Relaxed structures from a DFT study of atomic H adsorbed on Si-terminated CoSi2(111) precovered with 10.8 H per nm²

They can include metastable forms and reference structures, such as a clean host or a free molecule. Learned potentials proposed many of the starting structures, and made any amorphous part.

A slab (Co36H13Si72), relaxed in rev-vdW-DF2 with the first 54 atoms held:
121
Lattice="11.3475 0 0 -5.6737 9.8272 0 0 0 25" pbc="T T F"
Si 0 2.184 6
Si 3.783 2.184 6
Si 7.565 2.184 6
Si -1.891 5.46 6
Si 1.891 5.46 6
Si 5.674 5.46 6
Si -3.782 8.735 6
Si 0 8.735 6
Si 3.783 8.735 6
Co 1.891 1.092 6.772
Co 5.674 1.092 6.772
Co 9.456 1.092 6.772
Co 0 4.368 6.772
Co 3.783 4.368 6.772
Co 7.565 4.368 6.772
Co -1.891 7.643 6.772
Co 1.891 7.643 6.772
Co 5.674 7.643 6.772
Si 0 0 7.544
Si 3.783 0 7.544
Si 7.565 0 7.544
Si -1.891 3.276 7.544
Si 1.891 3.276 7.544
Si 5.674 3.276 7.544
Si -3.783 6.552 7.544
Si 0 6.552 7.544
Si 3.783 6.552 7.544
Si 1.891 1.092 9.088
Si 5.674 1.092 9.088
Si 9.456 1.092 9.088
Si 0 4.368 9.088
Si 3.783 4.368 9.088
Si 7.565 4.368 9.088
Si -1.891 7.643 9.088
Si 1.891 7.643 9.088
Si 5.674 7.643 9.088
Co 0 0 9.861
Co 3.783 0 9.861
Co 7.565 0 9.861
Co -1.891 3.276 9.861
Co 1.891 3.276 9.861
Co 5.674 3.276 9.861
Co -3.783 6.552 9.861
Co 0 6.552 9.861
Co 3.783 6.552 9.861
Si 0 2.184 10.633
Si 3.783 2.184 10.633
Si 7.565 2.184 10.633
Si -1.891 5.46 10.633
Si 1.891 5.46 10.633
Si 5.674 5.46 10.633
Si -3.782 8.735 10.633
Si 0 8.735 10.633
Si 3.783 8.735 10.633
Si -1.885 3.271 12.189
Si 1.896 3.272 12.175
Si 5.68 3.273 12.177
Si -3.776 6.549 12.174
Si 0.008 6.55 12.182
Si 3.788 6.545 12.178
Si -5.667 9.823 12.188
Si -1.884 9.823 12.181
Si 1.895 9.823 12.175
Co 3.799 2.171 12.941
Co 5.671 5.45 12.943
Co 1.895 5.468 12.943
Co -0.005 8.726 12.946
Co 0.002 2.178 12.965
Co 7.565 2.188 12.954
Co -1.872 5.459 12.952
Co -3.767 8.741 12.953
Co 3.792 8.722 12.951
Si 1.894 1.101 13.718
Si 5.686 1.093 13.714
Si 9.451 1.084 13.702
Si 0.011 4.359 13.721
Si 3.781 4.362 13.69
Si 7.564 4.373 13.697
Si -1.896 7.637 13.732
Si 1.901 7.649 13.712
Si 5.681 7.633 13.697
Si 3.835 2.184 15.222
Si -1.86 5.415 15.235
Si 5.598 5.424 15.243
Si 1.91 5.516 15.223
Si -0.033 8.724 15.207
Si -3.809 8.793 15.233
Si -0.08 2.146 15.27
Si 7.545 2.268 15.257
Si 3.839 8.69 15.257
Co 9.384 1.062 16.011
Co 3.732 4.347 16.015
Co 7.557 4.43 16.015
Co 5.717 7.619 16.015
Co 1.896 1.123 16.072
Co 5.672 1.073 16.076
Co 0.023 4.369 16.076
Co -1.893 7.652 16.142
Co 1.866 7.665 16.074
Si 3.771 0.019 16.596
Si 7.55 0 16.579
Si 1.893 3.284 16.575
Si 0.002 6.545 16.597
Si 7.551 6.553 16.577
Si 5.668 3.298 16.784
Si 9.433 3.267 16.781
Si 3.791 6.549 16.783
Si 5.645 9.825 16.778
H 6.317 0.727 17.509
H 8.824 0.744 17.477
H 1.892 1.848 17.508
H 0.651 4.006 17.511
H 3.168 4.025 17.475
H 7.541 5.077 17.477
H -2.587 7.252 17.539
H 6.27 7.285 17.478
H 1.884 8.396 17.508
H 11.293 0.005 18.283
H 9.422 3.243 18.286
H 5.682 3.319 18.289
H 3.812 6.553 18.288

A slab (Co36H13Si72), relaxed in rev-vdW-DF2 with the first 54 atoms held:
121
Lattice="11.3475 0 0 -5.6737 9.8272 0 0 0 25" pbc="T T F"
Si 0 2.184 6
Si 3.783 2.184 6
Si 7.565 2.184 6
Si -1.891 5.46 6
Si 1.891 5.46 6
Si 5.674 5.46 6
Si -3.782 8.735 6
Si 0 8.735 6
Si 3.783 8.735 6
Co 1.891 1.092 6.772
Co 5.674 1.092 6.772
Co 9.456 1.092 6.772
Co 0 4.368 6.772
Co 3.783 4.368 6.772
Co 7.565 4.368 6.772
Co -1.891 7.643 6.772
Co 1.891 7.643 6.772
Co 5.674 7.643 6.772
Si 0 0 7.544
Si 3.783 0 7.544
Si 7.565 0 7.544
Si -1.891 3.276 7.544
Si 1.891 3.276 7.544
Si 5.674 3.276 7.544
Si -3.783 6.552 7.544
Si 0 6.552 7.544
Si 3.783 6.552 7.544
Si 1.891 1.092 9.088
Si 5.674 1.092 9.088
Si 9.456 1.092 9.088
Si 0 4.368 9.088
Si 3.783 4.368 9.088
Si 7.565 4.368 9.088
Si -1.891 7.643 9.088
Si 1.891 7.643 9.088
Si 5.674 7.643 9.088
Co 0 0 9.861
Co 3.783 0 9.861
Co 7.565 0 9.861
Co -1.891 3.276 9.861
Co 1.891 3.276 9.861
Co 5.674 3.276 9.861
Co -3.783 6.552 9.861
Co 0 6.552 9.861
Co 3.783 6.552 9.861
Si 0 2.184 10.633
Si 3.783 2.184 10.633
Si 7.565 2.184 10.633
Si -1.891 5.46 10.633
Si 1.891 5.46 10.633
Si 5.674 5.46 10.633
Si -3.782 8.735 10.633
Si 0 8.735 10.633
Si 3.783 8.735 10.633
Si -1.883 3.273 12.178
Si 1.896 3.271 12.177
Si 5.678 3.274 12.174
Si -3.778 6.545 12.182
Si 0.005 6.549 12.175
Si 3.789 6.547 12.181
Si -5.669 9.822 12.174
Si -1.885 9.824 12.189
Si 1.898 9.823 12.188
Co 0.006 2.191 12.944
Co -1.898 5.452 12.944
Co 1.91 5.451 12.941
Co 5.679 5.468 12.946
Co 3.779 2.181 12.954
Co 7.581 2.182 12.952
Co -3.773 8.718 12.953
Co 0.006 8.736 12.966
Co 3.784 8.718 12.954
Si 1.885 1.09 13.697
Si 5.678 1.1 13.702
Si 9.468 1.09 13.696
Si 0.003 4.371 13.69
Si 3.787 4.356 13.714
Si 7.564 4.356 13.713
Si -1.879 7.638 13.722
Si 1.884 7.636 13.719
Si 5.676 7.65 13.732
Si -0.009 2.267 15.244
Si -1.932 5.415 15.223
Si 1.916 5.414 15.222
Si 5.666 5.493 15.207
Si -3.73 8.73 15.235
Si 3.718 8.729 15.233
Si 3.698 2.159 15.257
Si 7.631 2.157 15.258
Si -0.008 8.824 15.271
Co 1.831 1.067 16.015
Co 9.498 1.065 16.014
Co 5.662 1.17 16.011
Co -0.009 4.421 16.015
Co 3.798 4.377 16.076
Co 7.532 4.378 16.074
Co -1.882 7.622 16.076
Co 1.865 7.623 16.072
Co 5.664 7.64 16.141
Si 11.338 0.011 16.579
Si 5.665 3.288 16.582
Si -0.008 6.545 16.578
Si -3.778 6.552 16.598
Si 3.759 6.551 16.597
Si 3.777 0.024 16.779
Si 7.551 0.026 16.777
Si -1.887 3.268 16.782
Si 1.868 3.269 16.783
H 1.263 0.758 17.479
H 10.063 0.756 17.48
H 5.657 1.813 17.479
H 4.418 3.993 17.511
H 6.908 3.997 17.509
H -0.013 5.07 17.476
H -1.254 7.26 17.513
H 1.236 7.264 17.51
H 5.664 8.441 17.54
H 3.792 0.048 18.285
H 7.53 0.047 18.282
H 1.855 3.244 18.289
H 9.468 3.247 18.287

A slab (Co36H13Si72), relaxed in rev-vdW-DF2 with the first 54 atoms held:
121
Lattice="11.3475 0 0 -5.6737 9.8272 0 0 0 25" pbc="T T F"
Si 0 2.184 6
Si 3.783 2.184 6
Si 7.565 2.184 6
Si -1.891 5.46 6
Si 1.891 5.46 6
Si 5.674 5.46 6
Si -3.782 8.735 6
Si 0 8.735 6
Si 3.783 8.735 6
Co 1.891 1.092 6.772
Co 5.674 1.092 6.772
Co 9.456 1.092 6.772
Co 0 4.368 6.772
Co 3.783 4.368 6.772
Co 7.565 4.368 6.772
Co -1.891 7.643 6.772
Co 1.891 7.643 6.772
Co 5.674 7.643 6.772
Si 0 0 7.544
Si 3.783 0 7.544
Si 7.565 0 7.544
Si -1.891 3.276 7.544
Si 1.891 3.276 7.544
Si 5.674 3.276 7.544
Si -3.783 6.552 7.544
Si 0 6.552 7.544
Si 3.783 6.552 7.544
Si 1.891 1.092 9.088
Si 5.674 1.092 9.088
Si 9.456 1.092 9.088
Si 0 4.368 9.088
Si 3.783 4.368 9.088
Si 7.565 4.368 9.088
Si -1.891 7.643 9.088
Si 1.891 7.643 9.088
Si 5.674 7.643 9.088
Co 0 0 9.861
Co 3.783 0 9.861
Co 7.565 0 9.861
Co -1.891 3.276 9.861
Co 1.891 3.276 9.861
Co 5.674 3.276 9.861
Co -3.783 6.552 9.861
Co 0 6.552 9.861
Co 3.783 6.552 9.861
Si 0 2.184 10.633
Si 3.783 2.184 10.633
Si 7.565 2.184 10.633
Si -1.891 5.46 10.633
Si 1.891 5.46 10.633
Si 5.674 5.46 10.633
Si -3.782 8.735 10.633
Si 0 8.735 10.633
Si 3.783 8.735 10.633
Si -1.884 3.271 12.191
Si 1.896 3.27 12.18
Si 5.68 3.274 12.178
Si -3.779 6.546 12.171
Si 0.008 6.546 12.181
Si 3.787 6.545 12.177
Si -5.667 9.821 12.188
Si -1.885 9.82 12.177
Si 1.894 9.822 12.176
Co 3.799 2.17 12.938
Co 5.668 5.45 12.948
Co 1.893 5.464 12.945
Co -3.768 8.733 12.945
Co -0.005 8.72 12.941
Co 0.004 2.175 12.972
Co 7.566 2.189 12.952
Co -1.874 5.458 12.953
Co 3.791 8.72 12.952
Si 1.897 1.095 13.712
Si 5.686 1.09 13.709
Si 9.45 1.083 13.704
Si 0.008 4.357 13.727
Si 3.778 4.36 13.694
Si 7.562 4.372 13.7
Si -1.897 7.636 13.733
Si 1.901 7.646 13.714
Si 5.679 7.634 13.7
Si 3.843 2.181 15.22
Si -1.87 5.427 15.236
Si 5.593 5.43 15.249
Si 1.904 5.503 15.23
Si -0.021 8.718 15.197
Si -3.802 8.776 15.218
Si -0.072 2.135 15.29
Si 7.541 2.271 15.256
Si 3.835 8.694 15.258
Co 9.377 1.065 16.011
Co 3.731 4.348 16.021
Co 7.549 4.436 16.017
Co 5.715 7.63 16.021
Co 1.896 1.128 16.055
Co 5.676 1.065 16.061
Co 0.006 4.382 16.08
Co -1.893 7.668 16.15
Co 1.867 7.657 16.077
Si 3.768 0.034 16.596
Si 1.874 3.28 16.557
Si -0.004 6.552 16.604
Si 7.552 6.561 16.582
Si 1.873 9.823 16.577
Si 11.313 0.022 16.776
Si 5.663 3.29 16.785
Si 9.426 3.271 16.783
Si 3.792 6.549 16.79
H 6.297 0.724 17.503
H 8.819 0.742 17.477
H 2.496 0.83 17.51
H 0.644 4.018 17.512
H 3.132 4.021 17.477
H 7.535 5.084 17.481
H -2.578 7.267 17.545
H 6.277 7.291 17.484
H 1.883 8.391 17.509
H 11.297 0.029 18.28
H 9.403 3.244 18.288
H 5.67 3.314 18.29
H 3.821 6.552 18.295

A slab (Co36H13Si72), relaxed in rev-vdW-DF2 with the first 54 atoms held:
121
Lattice="11.3475 0 0 -5.6737 9.8272 0 0 0 25" pbc="T T F"
Si 0 2.184 6
Si 3.783 2.184 6
Si 7.565 2.184 6
Si -1.891 5.46 6
Si 1.891 5.46 6
Si 5.674 5.46 6
Si -3.782 8.735 6
Si 0 8.735 6
Si 3.783 8.735 6
Co 1.891 1.092 6.772
Co 5.674 1.092 6.772
Co 9.456 1.092 6.772
Co 0 4.368 6.772
Co 3.783 4.368 6.772
Co 7.565 4.368 6.772
Co -1.891 7.643 6.772
Co 1.891 7.643 6.772
Co 5.674 7.643 6.772
Si 0 0 7.544
Si 3.783 0 7.544
Si 7.565 0 7.544
Si -1.891 3.276 7.544
Si 1.891 3.276 7.544
Si 5.674 3.276 7.544
Si -3.783 6.552 7.544
Si 0 6.552 7.544
Si 3.783 6.552 7.544
Si 1.891 1.092 9.088
Si 5.674 1.092 9.088
Si 9.456 1.092 9.088
Si 0 4.368 9.088
Si 3.783 4.368 9.088
Si 7.565 4.368 9.088
Si -1.891 7.643 9.088
Si 1.891 7.643 9.088
Si 5.674 7.643 9.088
Co 0 0 9.861
Co 3.783 0 9.861
Co 7.565 0 9.861
Co -1.891 3.276 9.861
Co 1.891 3.276 9.861
Co 5.674 3.276 9.861
Co -3.783 6.552 9.861
Co 0 6.552 9.861
Co 3.783 6.552 9.861
Si 0 2.184 10.633
Si 3.783 2.184 10.633
Si 7.565 2.184 10.633
Si -1.891 5.46 10.633
Si 1.891 5.46 10.633
Si 5.674 5.46 10.633
Si -3.782 8.735 10.633
Si 0 8.735 10.633
Si 3.783 8.735 10.633
Si 3.791 -0.001 12.177
Si -1.883 3.274 12.183
Si 1.898 3.271 12.178
Si 5.679 3.274 12.178
Si -3.773 6.547 12.178
Si 0.008 6.547 12.174
Si 3.788 6.547 12.189
Si -5.668 9.824 12.177
Si 1.894 9.824 12.19
Co 0.005 2.195 12.943
Co 3.782 2.175 12.944
Co -1.889 5.451 12.943
Co -3.761 8.726 12.937
Co 7.581 2.185 12.957
Co 1.904 5.445 12.956
Co 5.689 5.466 12.95
Co 0 8.737 12.954
Co 3.783 8.73 12.96
Si 1.892 1.091 13.692
Si 5.671 1.096 13.703
Si 9.468 1.086 13.718
Si 0.013 4.374 13.718
Si 3.793 4.356 13.704
Si 7.563 4.365 13.726
Si -1.878 7.643 13.717
Si 1.886 7.636 13.704
Si 5.679 7.655 13.71
Si 7.59 2.142 15.248
Si 0.019 2.239 15.225
Si -1.917 5.452 15.202
Si 5.64 5.52 15.23
Si -3.729 8.755 15.212
Si 3.723 2.153 15.251
Si 1.946 5.409 15.264
Si 3.704 8.692 15.264
Si -0.027 8.804 15.255
Co 1.848 1.082 16.019
Co 5.658 1.127 16.021
Co 3.822 4.341 16.028
Co 1.821 7.611 16.013
Co 9.482 1.085 16.064
Co -0.031 4.386 16.091
Co 7.551 4.359 16.123
Co -1.908 7.617 16.087
Co 5.683 7.678 16.053
Si 0.007 0.008 16.564
Si 5.677 3.265 16.574
Si 9.444 3.255 16.591
Si -0.019 6.553 16.576
Si 7.542 6.561 16.579
Si 3.772 0.015 16.795
Si 1.9 3.274 16.801
Si 3.762 6.549 16.782
Si 1.872 9.818 16.783
H 10.104 0.718 17.502
H 1.276 0.756 17.474
H 5.642 1.786 17.482
H 4.389 3.977 17.486
H 0.006 5.123 17.517
H 7.467 5.105 17.537
H -1.265 7.276 17.514
H 1.257 7.297 17.478
H 5.682 8.386 17.495
H 3.775 0.032 18.301
H 1.915 3.277 18.306
H 3.74 6.552 18.287
H 1.867 9.791 18.288

A slab (Co36H13Si72), relaxed in rev-vdW-DF2 with the first 54 atoms held:
121
Lattice="11.3475 0 0 -5.6737 9.8272 0 0 0 25" pbc="T T F"
Si 0 2.184 6
Si 3.783 2.184 6
Si 7.565 2.184 6
Si -1.891 5.46 6
Si 1.891 5.46 6
Si 5.674 5.46 6
Si -3.782 8.735 6
Si 0 8.735 6
Si 3.783 8.735 6
Co 1.891 1.092 6.772
Co 5.674 1.092 6.772
Co 9.456 1.092 6.772
Co 0 4.368 6.772
Co 3.783 4.368 6.772
Co 7.565 4.368 6.772
Co -1.891 7.643 6.772
Co 1.891 7.643 6.772
Co 5.674 7.643 6.772
Si 0 0 7.544
Si 3.783 0 7.544
Si 7.565 0 7.544
Si -1.891 3.276 7.544
Si 1.891 3.276 7.544
Si 5.674 3.276 7.544
Si -3.783 6.552 7.544
Si 0 6.552 7.544
Si 3.783 6.552 7.544
Si 1.891 1.092 9.088
Si 5.674 1.092 9.088
Si 9.456 1.092 9.088
Si 0 4.368 9.088
Si 3.783 4.368 9.088
Si 7.565 4.368 9.088
Si -1.891 7.643 9.088
Si 1.891 7.643 9.088
Si 5.674 7.643 9.088
Co 0 0 9.861
Co 3.783 0 9.861
Co 7.565 0 9.861
Co -1.891 3.276 9.861
Co 1.891 3.276 9.861
Co 5.674 3.276 9.861
Co -3.783 6.552 9.861
Co 0 6.552 9.861
Co 3.783 6.552 9.861
Si 0 2.184 10.633
Si 3.783 2.184 10.633
Si 7.565 2.184 10.633
Si -1.891 5.46 10.633
Si 1.891 5.46 10.633
Si 5.674 5.46 10.633
Si -3.782 8.735 10.633
Si 0 8.735 10.633
Si 3.783 8.735 10.633
Si 3.783 -0.001 12.173
Si -1.885 3.274 12.176
Si 1.901 3.274 12.182
Si 5.68 3.269 12.177
Si -3.779 6.548 12.188
Si 0.004 6.548 12.177
Si 3.785 6.548 12.18
Si -5.668 9.821 12.191
Si 1.896 9.824 12.178
Co 0.02 2.181 12.949
Co 3.787 2.194 12.948
Co 7.563 2.174 12.942
Co 1.884 5.45 12.944
Co 0.009 8.726 12.933
Co 5.682 5.447 12.952
Co -1.882 5.467 12.95
Co -3.78 8.729 12.965
Co 3.78 8.737 12.961
Si 1.903 1.083 13.722
Si 5.673 1.087 13.692
Si 9.456 1.097 13.698
Si -0.008 4.36 13.727
Si 3.792 4.375 13.715
Si 7.568 4.357 13.698
Si 1.897 7.645 13.707
Si 5.669 7.635 13.707
Si -1.89 7.652 13.721
Si 0.036 2.139 15.233
Si 7.495 2.148 15.243
Si 3.81 2.241 15.229
Si 1.851 5.444 15.205
Si -1.935 5.508 15.223
Si 0.035 8.739 15.205
Si 5.719 5.424 15.263
Si -3.846 8.698 15.27
Si 3.752 8.815 15.278
Co 5.635 1.067 16.022
Co 9.457 1.158 16.014
Co 7.597 4.344 16.018
Co 5.625 7.621 16.015
Co 1.926 1.095 16.076
Co -0.009 4.374 16.127
Co 3.756 4.389 16.079
Co 1.892 7.623 16.061
Co -1.872 7.662 16.084
Si 3.792 0.002 16.576
Si 1.89 3.275 16.595
Si 9.44 3.28 16.571
Si 0.002 6.56 16.59
Si 3.769 6.572 16.564
Si 7.587 0.015 16.782
Si 5.68 3.273 16.791
Si 7.542 6.548 16.789
Si 5.659 9.821 16.782
H 2.549 0.726 17.513
H 5.061 0.738 17.48
H 9.433 1.805 17.476
H -0.693 3.992 17.532
H 8.157 4.006 17.478
H 3.782 5.147 17.507
H 1.299 7.274 17.512
H 5.056 7.293 17.478
H -1.879 8.38 17.515
H 7.595 0.025 18.287
H 5.697 3.271 18.296
H 7.522 6.55 18.294
H 5.654 9.807 18.287

A slab (Co36H12Si72), relaxed in rev-vdW-DF2 with the first 54 atoms held:
120
Lattice="11.3475 0 0 -5.6737 9.8272 0 0 0 25" pbc="T T F"
Si 0 2.184 6
Si 3.783 2.184 6
Si 7.565 2.184 6
Si -1.891 5.46 6
Si 1.891 5.46 6
Si 5.674 5.46 6
Si -3.782 8.735 6
Si 0 8.735 6
Si 3.783 8.735 6
Co 1.891 1.092 6.772
Co 5.674 1.092 6.772
Co 9.456 1.092 6.772
Co 0 4.368 6.772
Co 3.783 4.368 6.772
Co 7.565 4.368 6.772
Co -1.891 7.643 6.772
Co 1.891 7.643 6.772
Co 5.674 7.643 6.772
Si 0 0 7.544
Si 3.783 0 7.544
Si 7.565 0 7.544
Si -1.891 3.276 7.544
Si 1.891 3.276 7.544
Si 5.674 3.276 7.544
Si -3.783 6.552 7.544
Si 0 6.552 7.544
Si 3.783 6.552 7.544
Si 1.891 1.092 9.088
Si 5.674 1.092 9.088
Si 9.456 1.092 9.088
Si 0 4.368 9.088
Si 3.783 4.368 9.088
Si 7.565 4.368 9.088
Si -1.891 7.643 9.088
Si 1.891 7.643 9.088
Si 5.674 7.643 9.088
Co 0 0 9.861
Co 3.783 0 9.861
Co 7.565 0 9.861
Co -1.891 3.276 9.861
Co 1.891 3.276 9.861
Co 5.674 3.276 9.861
Co -3.783 6.552 9.861
Co 0 6.552 9.861
Co 3.783 6.552 9.861
Si 0 2.184 10.633
Si 3.783 2.184 10.633
Si 7.565 2.184 10.633
Si -1.891 5.46 10.633
Si 1.891 5.46 10.633
Si 5.674 5.46 10.633
Si -3.782 8.735 10.633
Si 0 8.735 10.633
Si 3.783 8.735 10.633
Si 7.564 -0.001 12.172
Si -1.89 3.274 12.187
Si 1.89 3.273 12.171
Si 5.674 3.275 12.183
Si 3.782 6.548 12.175
Si -3.783 6.552 12.171
Si 0.002 6.552 12.174
Si -5.673 9.825 12.186
Si -1.89 9.823 12.177
Co 1.891 5.47 12.943
Co -0.011 8.728 12.945
Co -0.003 2.178 12.966
Co 3.787 2.168 12.953
Co 7.567 2.187 12.965
Co -1.878 5.46 12.952
Co 5.664 5.459 12.955
Co -3.774 8.743 12.957
Co 3.789 8.723 12.951
Si 1.889 1.101 13.732
Si 5.683 1.095 13.715
Si 9.445 1.085 13.718
Si 0.007 4.367 13.713
Si 3.776 4.362 13.69
Si 7.558 4.375 13.696
Si -1.895 7.634 13.723
Si 1.89 7.648 13.704
Si 5.676 7.634 13.713
Si -0.077 2.188 15.246
Si 3.829 2.178 15.233
Si -1.867 5.42 15.232
Si 1.903 5.518 15.22
Si -0.039 8.727 15.205
Si 3.799 8.68 15.233
Si -3.785 8.773 15.217
Si 7.549 2.272 15.268
Si 5.585 5.434 15.255
Co 3.719 4.34 16.014
Co 7.546 4.443 16.011
Co 1.872 1.099 16.14
Co 5.679 1.072 16.077
Co 9.418 1.061 16.069
Co 0.017 4.374 16.075
Co -1.897 7.653 16.141
Co 1.86 7.667 16.073
Co 5.696 7.654 16.074
Si 3.78 0.016 16.614
Si 11.32 0 16.592
Si 1.881 3.291 16.586
Si -0.002 6.549 16.592
Si 7.551 6.557 16.588
Si 1.875 9.823 16.586
Si 5.663 3.299 16.781
Si 9.423 3.287 16.79
Si 3.773 6.538 16.793
H 6.312 0.725 17.515
H 8.801 0.716 17.512
H 1.881 1.888 17.544
H 0.642 4.027 17.515
H 3.162 4.03 17.479
H 7.533 5.079 17.48
H -2.577 7.245 17.543
H 6.304 7.271 17.513
H 1.87 8.387 17.509
H 5.679 3.323 18.287
H 9.391 3.287 18.295
H 3.786 6.516 18.298
